First-principles data

Calculations on Mn2 O8 Sr3 (R-3m) with HSE06 yield a total magnetic moment per atom of 0.31 μ_B/atom.
Calculations on Fe1 La2 Na1 O6 (R-3) with PBEsol+SOC yield a total magnetic moment per atom of 0.30 μ_B/atom.